DFT results

substitutional F_O in an a-HfO2/a-SiO2 stack between TiN(001) electrodes with an O excess of 1.7 nm⁻² (9.0 Å from the electrode's outer plane at interface 2 (with the amorphous SiO2) and 1.8 Å from the boundary between the oxides, in the amorphous SiO2, at a site bonded to 2 Si, 8.6×10¹³ per cm²) was studied in LAK (remark: one site in one model; another charge is nearly as low), where its charge state at the electrode's Fermi level equals 1 e, its number of Bader electrons that the electrode gains from the defect equals 0.48 and its Bader charge of the F atom equals -0.89 e.